crystal, symmetry, system, theory, remark, result, lab value
Li4Ca(BO3)2, Pnnm, B vacancy, hybrid DFT (HSE06), further charges may be stable, (-1/-3) transition level above the valence band 3.69 eV; (-1/-3) transition level below the conduction band 2.99 eV, -
F2O3Te2, "P-1, triclinic", "Al-on-Te substitution, Wyckoff site 2i, x = 0.12, y = 0.4, z = 0.22", hybrid DFT (HSE06), further charges may be stable, (0/-1) acceptor level above the valence band 1.09 eV; (0/-1) acceptor level below the conduction band 3.57 eV, -
Si-I, -, substitutional As impurity, r2SCAN with HSE06 band edges, further charges may be stable, (+1/0) donor level above the valence band 1.12 eV; (+1/0) donor level below the conduction band 0.03 eV, "Si (Fd-3m): defect level below the conduction band = 0.054 eV (for As, shallow donor); Si (diamond, Fd-3m): defect level below the conduction band = 0.054 eV (for As, donor)"
GaO6Sr2Ta, "I4/m, tetragonal", Ho-on-Sr substitution, r2SCAN with HSE06 band edges, further charges may be stable; 4f levels left out, (+1/0) donor level above the valence band 4.68 eV; (+1/0) donor level below the conduction band 0.98 eV, -
Cu2CdSnTe4, I-42m, Sn vacancy, r2SCAN+rVV10 with HSE06 band edges, -, (-2/-3) triple acceptor level above the valence band 0.60 eV; (-2/-3) triple acceptor level below the conduction band 0.10 eV, -
chalcopyrite As2MgSn, "I-42d, tetragonal", Sb-on-Sn substitution, r2SCAN+rVV10 with HSE06 band edges, -, (+1/0) donor level above the valence band 1.11 eV; (+1/0) donor level below the conduction band 0.18 eV, -
H7LiMg2Ru, "P63/mmc, hexagonal", Li vacancy, hybrid DFT (HSE06), -, (+3/-1) transition level above the valence band 1.87 eV; (+3/-1) transition level below the conduction band 2.67 eV, -
LiNbO3-type ZnSnO3, R3c, Cr on Sn's site, hybrid DFT (HSE06), -, (+2/+1) double donor level above the valence band 0.54 eV; (+2/+1) double donor level below the conduction band 2.60 eV; (+1/0) donor level above the valence band 0.78 eV; (+1/0) donor level below the conduction band 2.36 eV; (0/-1) acceptor level above the valence band 1.59 eV; (0/-1) acceptor level below the conduction band 1.55 eV, -
ZrTiO4, P2/c, Nb on Ti's site, DD-RSH-CAM, further charges may be stable, (+1/0) donor level above the valence band 4.23 eV; (+1/0) donor level below the conduction band 1.40 eV, -
BaCaZnP2, Cmc21, La on Ba's site, r2SCAN+rVV10 with HSE06 band edges, -, (+1/0) donor level above the valence band 1.18 eV; (+1/0) donor level below the conduction band 0.02 eV, -
KNaSmTaO5, P4/nmm, interstitial H, r2SCAN with HSE06 band edges, 4f levels left out, (+1/-1) transition level above the valence band 3.22 eV; (+1/-1) transition level below the conduction band 1.85 eV, -
LaCO, C2/m, N on O's site, hybrid DFT (HSE06), -, (+3/-1) transition level above the valence band 2.52 eV; (+3/-1) transition level below the conduction band 1.90 eV, -
ordered Cd0.2Zn0.8Se0.8S0.2, "Imm2, orthorhombic", Cd vacancy, DD-RSH-CAM, further charges may be stable, (+2/0) transition level above the valence band 0.75 eV; (+2/0) transition level below the conduction band 2.16 eV; (0/-2) transition level above the valence band 1.12 eV; (0/-2) transition level below the conduction band 1.79 eV, -
S2Sn, "Fd-3m, cubic", Sn vacancy, r2SCAN with HSE06 band edges, -, (+4/+2) transition level above the valence band 0.20 eV; (+4/+2) transition level below the conduction band 1.87 eV; (+2/+1) double donor level above the valence band 1.05 eV; (+2/+1) double donor level below the conduction band 1.03 eV; (+1/0) donor level above the valence band 1.08 eV; (+1/0) donor level below the conduction band 0.99 eV, -
HfZrO4, Pc, "Sc on Hf's site next to Sc on Hf's site, an ordered alloy", DFT (r2SCAN), -, (0/-2) transition level above the valence band 0.48 eV, -
BaO11Ti5, "P21/c, monoclinic", K-on-Ba substitution, hybrid DFT (HSE06), -, (+3/+2) triple donor level above the valence band 1.25 eV; (+3/+2) triple donor level below the conduction band 3.12 eV, -
CaClHO, "P63mc, hexagonal", Cl vacancy, r2SCAN with HSE06 band edges, further charges may be stable, (+1/0) donor level above the valence band 5.17 eV; (+1/0) donor level below the conduction band 1.73 eV; (0/-1) acceptor level above the valence band 6.17 eV; (0/-1) acceptor level below the conduction band 0.73 eV, -
Ag2CdSiSe2S2, C2, F on Se's site, r2SCAN with HSE06 band edges, -, (+1/-1) transition level above the valence band 1.24 eV; (+1/-1) transition level below the conduction band 0.48 eV, -
Al2Ca2O5, "Fmmm, orthorhombic", Li-on-Ca substitution, r2SCAN with HSE06 band edges, further charges may be stable, (0/-1) acceptor level above the valence band 1.06 eV; (0/-1) acceptor level below the conduction band 4.10 eV, -
monoclinic HfO2, -, La-on-Hf substitution, hybrid DFT (HSE06), the host may rearrange around La_Hf(+1); the host may rearrange around La_Hf(+2), (+2/+1) double donor level above the valence band 0.21 eV; (+2/+1) double donor level below the conduction band 5.48 eV, -
CdZn4Se5, R3m, "Zn vacancy, site 3a at 0 0 0.4", hybrid DFT (HSE06), further charges may be stable, (+2/0) transition level above the valence band 0.11 eV; (+2/0) transition level below the conduction band 1.80 eV; (0/-2) transition level above the valence band 0.49 eV; (0/-2) transition level below the conduction band 1.41 eV, -
La2MgO6Ti, "P21/c, monoclinic", Ti vacancy, r2SCAN with HSE06 band edges, further charges may be stable, (+3/+2) triple donor level above the valence band 1.08 eV; (+3/+2) triple donor level below the conduction band 3.86 eV; (+2/0) transition level above the valence band 1.17 eV; (+2/0) transition level below the conduction band 3.77 eV; (0/-2) transition level above the valence band 1.48 eV; (0/-2) transition level below the conduction band 3.47 eV, -
AlGaO3, "Pna21, orthorhombic", interstitial H, DD-RSH-CAM, -, (+1/-1) transition level above the valence band 6.06 eV; (+1/-1) transition level below the conduction band 0.95 eV, -
bixbyite In2O3, -, interstitial K, hybrid DFT (HSE06), -, (+1/0) donor level above the valence band 2.57 eV; (+1/0) donor level below the conduction band 0.03 eV, -
MgHgZn2Se4, I-42m, interstitial H, hybrid DFT (HSE06), -, (+1/-1) transition level above the valence band 1.77 eV; (+1/-1) transition level below the conduction band 0.21 eV, -
CdHg2S3, "Cc, monoclinic", "S vacancy, 4a site at (0.37, 0.42, 0.12)", hybrid DFT (HSE06), further charges may be stable, (+2/+1) double donor level above the valence band 0.94 eV; (+2/+1) double donor level below the conduction band 0.02 eV; (+1/0) donor level above the valence band 0.95 eV; (+1/0) donor level below the conduction band 0.00 eV, -
LaO4V, "P21/c, monoclinic", interstitial H, hybrid DFT (HSE06), -, (+1/0) donor level above the valence band 3.48 eV; (+1/0) donor level below the conduction band 1.67 eV, -
Ba3O5Si, "I4/mcm, tetragonal", As-on-Si substitution, r2SCAN with HSE06 band edges, further charges may be stable, (+1/-1) transition level above the valence band 3.02 eV; (+1/-1) transition level below the conduction band 2.00 eV, -
B2MoO9Pr2, "P-1, triclinic", interstitial H, hybrid DFT (HSE06), further charges may be stable; 4f levels left out, (+1/0) donor level above the valence band 3.82 eV; (+1/0) donor level below the conduction band 0.91 eV; (0/-1) acceptor level above the valence band 4.12 eV; (0/-1) acceptor level below the conduction band 0.61 eV, -
cubic OSZr, -, N-on-S substitution, r2SCAN with HSE06 band edges, -, (+3/+2) triple donor level above the valence band 0.27 eV; (+3/+2) triple donor level below the conduction band 3.27 eV; (+2/+1) double donor level above the valence band 0.60 eV; (+2/+1) double donor level below the conduction band 2.94 eV; (+1/-1) transition level above the valence band 1.00 eV; (+1/-1) transition level below the conduction band 2.54 eV, -
Br6CaLiY, "P-31c, trigonal", Br vacancy, hybrid DFT (HSE06), -, (+1/0) donor level above the valence band 4.27 eV; (+1/0) donor level below the conduction band 0.95 eV; (0/-1) acceptor level above the valence band 4.75 eV; (0/-1) acceptor level below the conduction band 0.47 eV, -
delafossite CuGaO2, -, Ga on the Cu site, hybrid DFT (HSE06), further charges may be stable, (+2/+1) double donor level above the valence band 0.34 eV; (+2/+1) double donor level below the conduction band 2.11 eV; (+1/0) donor level above the valence band 1.16 eV; (+1/0) donor level below the conduction band 1.29 eV, -